First-principles data

| formula | case | theory | remark | result |
|---|---|---|---|---|
| bare NiSi(010) slab cut from the Pnma cell with b as its shortest edge | reaction HfCp(NMe2)3 → C11H22HfN3* + H* (by C-H scission; HfCp(NMe2)3 = (cyclopentadienyl)tris(dimethylamido)hafnium), 1.13 nm² supercell | r2SCAN+rVV10 | this method missed its lab check on barriers; crowded by its periodic images; the slab has a lower form | E_TS − E_IS, with the adsorbed state as initial state (IS) 1.16 eV; E_TS relative to the separated reactants -1.16 eV |
| model of the native oxide film on cobalt, wurtzite CoO(0001) with bridging OH at a surface density of 5.7 nm⁻² | reaction C4H9O3P* + H* + H2O → BuPO3H2 + OH* at a full inhibitor layer of butylphosphonic acid (bound by BuPO3H2 → PC4H10O3* + H*; 2.8 per nm²), 1.40 nm² supercell | rev-vdW-DF2//r2SCAN+rVV10 | r2SCAN+rVV10 missed its lab check on layers' densities and losses; a higher saddle may lie on the way; an unconfirmed saddle; includes a rearrangement of the surface; this method nearly closes the oxide's gap | E_TS − E_IS, with the adsorbed state as initial state (IS) 1.28 eV |
| methylated amorphous SiO2 (a model of SiOCH), with 2.8 Si-CH3 and 1.4 OH per nm², carrying the product of O-H* + MoCp2H2 → O-MoH2(C5H5)* + CpH | reaction MoH2(C5H5)* + H2 → MoH3(C5H5)* + H* (with that H on an atom that held the fragment), 1.45 nm² supercell | optB88-vdW//r2SCAN+rVV10 | not checked against measurements; one patch of a glass that a learned potential made; the slab may have a lower form | E_TS − E_IS, with the adsorbed state as initial state (IS) 1.53 eV; E_TS relative to the separated reactants 1.29 eV; ΔE, separated reactants → adsorbed products 1.21 eV |
| distorted bare cubic TaN(100) surface | reaction hexyne → C6H9* + H* (by C-H scission, on the surface's metal atoms; hexyne = 3-hexyne), 1.54 nm² supercell | RPBE//r2SCAN+rVV10 | r2SCAN+rVV10 missed its lab check on barriers; a structure isn't fully relaxed; its electronic state is in doubt; the ideal slab's distortion is peculiar to this cell | E_TS − E_IS, with the adsorbed state as initial state (IS) 1.45 eV; E_TS relative to the separated reactants 0.52 eV |
| bare (0001) face of ruthenium | reaction RuO4 → RuO4* (between the inhibitors) at a full inhibitor layer of 1-hexyne (bound by BuCCH → C6H9* + ½ H2; 6.3 per nm²), less one molecule per cell,, 1.57 nm² supercell | r2SCAN+rVV10 | not checked against measurements; the adsorbed precursor is ionized, so this holds only at about one per cell; the top may be a constrained point on the way into the layer | E_TS − E_IS, with the adsorbed state as initial state (IS) 0.18 eV |
| β-Si3N4(0001) with 6.0 OH and 6.0 NH per nm² | reaction O-H* + Mo(PhEt)2 → O-Mo(PhEt)(PhEt·H)* (Mo(PhEt)2 = bis(ethylbenzene)molybdenum), 1.50 nm² cell | ωB97M-V//r2SCAN+rVV10 | r2SCAN+rVV10 missed its lab check on barriers; a lower path may exist; the slab has a lower form | E_TS − E_IS, with the adsorbed state as initial state (IS) 1.66 eV; E_TS relative to the separated reactants 0.63 eV |
| bare W(110) | reaction Ta(NtBu)(NMe2)3 → Ta(NtBu)(NMe2)2* + NMe2* (Ta(NtBu)(NMe2)3 = (tert-butylimido)tris(dimethylamido)tantalum) at a full inhibitor layer of aniline (bound by aniline → C6H6N* + ½ H2; 2.7 per nm²), less one molecule per cell,, 1.48 nm² cell | rev-vdW-DF2//r2SCAN+rVV10 | not checked against measurements; its electronic state is in doubt | E_TS − E_IS, with the adsorbed state as initial state (IS) 1.08 eV |
| amorphous Ta2O5 with 4.7 OH per nm², carrying the product of O-H* + Ru(acac)3 → O-Ru(acac)2* + Hacac | reaction Ru(acac)2* + H2 → RuH(acac)* + Hacac, 1.27 nm² cell | optB88-vdW//r2SCAN+rVV10 | not checked against measurements; a higher saddle may lie on the way; an unconfirmed saddle; one patch of a glass that a learned potential made; the slab has a lower form | E_TS − E_IS, with the adsorbed state as initial state (IS) 1.47 eV |
| disordered RuO2 layer on Ru(0001), with 3.8 OH per nm² (a model of ruthenium's native oxide) | reaction AlMe2(OiPr) → AlMe(OiPr)* + Me* (AlMe2(OiPr) = isopropoxodimethylaluminium), 1.57 nm² cell | optB88-vdW//r2SCAN+rVV10 | r2SCAN+rVV10 missed its lab check on barriers; a higher saddle may lie on the way; a lower, reacted state exists; a structure isn't fully relaxed; its electronic state is in doubt; one patch of a glass that a learned potential made; the adsorbed molecule has a nearly broken bond; the reference surface relaxed to a lower form | E_TS − E_IS, with the adsorbed state as initial state (IS) 0.08 eV |
| hydroxylated monoclinic HfO2(-111), with 2.3 terminal OH and 2.3 bridging OH per nm² | reaction O-H* + Ru(EtCp)2 → O-Ru(EtCp)* + EtCpH (Ru(EtCp)2 = bis(ethylcyclopentadienyl)ruthenium), 1.31 nm² cell | ωB97M-V//r2SCAN+rVV10 | r2SCAN+rVV10 missed its lab check on barriers | E_TS − E_IS, with the adsorbed state as initial state (IS) 2.48 eV; E_TS relative to the separated reactants 1.28 eV |
| bare (0001) face of cobalt | reaction C4H10O3P* → C4H10O2P* + O* at a full inhibitor layer of butylphosphonic acid (bound by BuPO3H2 → PC4H10O3* + ½ H2; 5.4 per nm²), 1.47 nm² supercell | RPBE//r2SCAN+rVV10 | r2SCAN+rVV10 missed its lab check on layers' densities and losses | activation energy 1.85 eV |
| AlN(0001), with NH2 on three in four of the top Al atoms and NH3 on the rest, carrying the product of N-H* + Mo(NMe2)4 → N-Mo(NMe2)3* + HNMe2 | reaction Mo(NMe2)3* + H2 → MoH(NMe2)2* + HNMe2, 1.00 nm² supercell | r2SCAN+rVV10 | not checked against measurements; the polar slab has an unscreened field; the precursor's own reaction is doubtful; the reference surface relaxed to a lower form | E_TS − E_IS, with the adsorbed state as initial state (IS) 1.22 eV; E_TS relative to the separated reactants 1.13 eV; ΔE_r for non-interacting reactants going to non-interacting products 0.07 eV |
| SiC (4H polytype, (0001) surface, one OH bound to each top Si) | reaction O-H* + Ru(PhEt)(Et-chd) → O-Ru(PhEt)(Et-chd·H)* (Ru(PhEt)(Et-chd) = (1-ethyl-1,4-cyclohexadiene)(ethylbenzene)ruthenium), 0.98 nm² supercell | HSE06-D3(BJ)//r2SCAN+rVV10 | r2SCAN+rVV10 missed its lab check on barriers; a lower path may exist; crowded by its periodic images; on the hexagonally stacked one of this polytype's two terraces | E_TS − E_IS, with the adsorbed state as initial state (IS) 2.12 eV; E_TS relative to the separated reactants 1.19 eV |
| amorphous MoO3 with 4.1 OH per nm² (a model of molybdenum's native oxide), carrying the product of O-H* + Ru(EtCp)2 → O-Ru(EtCp)* + EtCpH | reaction Ru(EtCp)* + H2 → RuH(EtCp)* + H* (with that H on an atom that held the fragment), 1.46 nm² cell | rev-vdW-DF2//r2SCAN+rVV10 | not checked against measurements; from a constrained structure, not a true saddle; one patch of a glass that a learned potential made; the reference surface relaxed to a lower form | E_TS − E_IS, with the adsorbed state as initial state (IS) 0.72 eV; E_TS relative to the separated reactants 0.63 eV |
| Si(100)-(2×1), with one Cl on each dimer atom | reaction Cl* + Si3H8 → SiH3* + SiH2(SiH3)Cl, 1.18 nm² cell | ωB97M-V//r2SCAN+rVV10 | r2SCAN+rVV10 missed its lab check on barriers; a higher saddle may lie on the way; a lower path may exist; other bonds change too; the saddle covers only part of the step | E_TS − E_IS, with the adsorbed state as initial state (IS) 1.49 eV; E_TS relative to the separated reactants 1.12 eV |
| a-TiO2 (4.1 OH/nm²) bearing O-Ru(C6H6)(chd·H)* formed by O-H* + Ru(C6H6)(chd) → O-Ru(C6H6)(chd·H)* | reaction Ru(C6H6)(chd·H)* + H2 → RuH(C6H6)(chd·H)* + H* (with that H on an atom that held the fragment), 1.46 nm² supercell | optB88-vdW//r2SCAN+rVV10 | not checked against measurements; a lower path may exist; one patch of a glass that a learned potential made | E_TS − E_IS, with the adsorbed state as initial state (IS) 1.19 eV; E_TS relative to the separated reactants 1.06 eV |
| OH-terminated amorphous Al2O3 (7.2 OH nm⁻²) | reaction O-H* + Ru(acac)2(CO)2 → O-Ru(acac)(CO)2* + Hacac (Ru(acac)2(CO)2 = bis(acetylacetonato)dicarbonylruthenium), 2.22 nm² supercell | optB88-vdW//r2SCAN+rVV10 | r2SCAN+rVV10 missed its lab check on barriers; one patch of a glass that a learned potential made; the slab has a lower form | E_TS − E_IS, with the adsorbed state as initial state (IS) 1.75 eV; E_TS relative to the separated reactants 0.09 eV |
| bare (110) face of molybdenum | reaction MoCl5 → MoCl4* + Cl* at a full inhibitor layer of benzenethiol (bound by PhSH → C6H5S* + ½ H2; 2.0 per nm²), less one molecule per cell,, 1.54 nm² supercell | optB88-vdW//r2SCAN+rVV10 | not checked against measurements; its electronic state is in doubt | E_TS − E_IS, with the adsorbed state as initial state (IS) 0.05 eV |
| H-terminated Si0.5Ge0.5(100)-(2×1) (one H per dimer atom) | reaction Ge-H* + MoF6 → Ge-F* + MoHF5, 1.22 nm² supercell | HSE06-D3(BJ)//r2SCAN+rVV10 | r2SCAN+rVV10 missed its lab check on barriers; a higher saddle may lie on the way; an electron probably moves on adsorption; its electronic state is in doubt; one random arrangement of the alloy; the path was followed in a higher electronic state | E_TS − E_IS, with the adsorbed state as initial state (IS) 0.94 eV |
| bare (111) face of copper | reaction SiMe2Cl2 → C2H5Cl2Si* + H* (by C-H scission; SiMe2Cl2 = dichlorodimethylsilane), 0.88 nm² supercell | rev-vdW-DF2//r2SCAN+rVV10 | r2SCAN+rVV10 missed its lab check on barriers | E_TS − E_IS, with the adsorbed state as initial state (IS) 1.46 eV; E_TS relative to the separated reactants 1.07 eV |
| clean TiC (100) facet | reaction C4H9S* → C4H9* + S* at a full inhibitor layer of butanethiol (bound by BuSH → C4H9S* + H*; 2.5 per nm²), 1.21 nm² supercell | r2SCAN+rVV10 | this method missed its lab check on layers' densities and losses | activation energy 0.72 eV |
| TiN(111):NH (one NH in each N site of the next layer to grow) | reaction N-H* + RuCp2 → N-Ru(C5H5)* + CpH (RuCp2 = bis(cyclopentadienyl)ruthenium), 0.93 nm² supercell | rev-vdW-DF2//r2SCAN+rVV10 | r2SCAN+rVV10 missed its lab check on barriers | E_TS − E_IS, with the adsorbed state as initial state (IS) 3.08 eV; E_TS relative to the separated reactants 2.54 eV |
| bare C54 TiSi2(001) surface | reaction Hf(MeCp)2Me2 → C14H19Hf* + H* (by C-H scission; Hf(MeCp)2Me2 = dimethylbis(methylcyclopentadienyl)hafnium), 1.57 nm² supercell | rev-vdW-DF2//r2SCAN+rVV10 | r2SCAN+rVV10 missed its lab check on barriers; includes a rearrangement of the surface; the slab has a lower form | E_TS − E_IS, with the adsorbed state as initial state (IS) 0.76 eV |
| bare (111) face of iridium | reaction MoF6 → MoF5* + F*, 1.02 nm² supercell | rev-vdW-DF2//r2SCAN+rVV10 | r2SCAN+rVV10 missed its lab check on barriers; a higher saddle may lie on the way; the adsorbed molecule has a nearly broken bond; the saddle may be that of another motion | E_TS − E_IS, with the adsorbed state as initial state (IS) 0.21 eV |
| hydroxylated (0001) surface of hexagonal La2O3 with 10.0 OH groups per nm² | reaction [C6H6N]* + MoCl5 → Cl* + [C6H6N]MoCl4 at a full inhibitor layer of aniline (bound by aniline + OH* → C6H6N* + H2O; 3.3 per nm²), 1.20 nm² supercell | rev-vdW-DF2//r2SCAN+rVV10 | not checked against measurements; from a constrained structure, not a true saddle; the adsorbed precursor is ionized, so this holds only at about one per cell; the constraint may raise the top; the slab has a lower form; the surface has many forms, and lower ones may exist | E_TS − E_IS, with the adsorbed state as initial state (IS) 0.34 eV |
| amorphous Si2N2O surface terminated with 1.7 NH2, 3.4 OH and 3.4 NH groups per nm² | reaction Ru(PhEt)(Et-chd) → Ru(PhEt)* + Et-chd (Ru(PhEt)(Et-chd) = (1-ethyl-1,4-cyclohexadiene)(ethylbenzene)ruthenium), 1.18 nm² supercell | rev-vdW-DF2//r2SCAN+rVV10 | r2SCAN+rVV10 missed its lab check on barriers; a lower path may exist; from a constrained structure, not a true saddle; its edge-sharing tetrahedra may be unusually reactive; one patch of a glass that a learned potential made; the slab has a lower form | E_TS − E_IS, with the adsorbed state as initial state (IS) 2.66 eV; E_TS relative to the separated reactants 1.82 eV |
| Ge(100)-(2×1):H with one H per dimer atom | reaction Ge-H* + SiCl4 → Ge-SiCl3* + HCl, 1.28 nm² supercell | HSE06-D3(BJ)//r2SCAN+rVV10 | r2SCAN+rVV10 missed its lab check on barriers | E_TS − E_IS, with the adsorbed state as initial state (IS) 1.80 eV; E_TS relative to the separated reactants 1.30 eV |